Simulation summary

r2SCAN meta-GGA gives full-Heusler AlVFe2 a net moment of 0.00 μB per atom.
r2SCAN, averaged at 300 K gives InSCl in R-3m, rhombohedral a mean hole mass of 1.54 mₑ.
r2SCAN meta-GGA predicts that Tl2SrSe2O8 in R-3m, rhombohedral (remark: without LO-TO splitting) has a top optical phonon of 871 cm⁻¹.
DFT (PBEsol) gives Ag3Pd2Sr in Cmmm, orthorhombic a phonon-limited resistivity at 300 K along the best direction of 5.06 μΩ cm, a ratio of the highest to the lowest resistivity by direction of 1.93, a phonon-limited resistivity at 77 K by Ziman's formula of 1.53 μΩ cm, a rise of the phonon-limited resistivity with temperature at 300 K of 0.345 % per K, a Drude lifetime of the electrons at 300 K of 28.2 fs and a plasma energy in PBEsol of 4.84 eV.